| formula | symmetry | method | net moment [μB/atom] |
|---|---|---|---|
| CaRhSi3 | I4mm | DFT (r2SCAN) | 0.00 |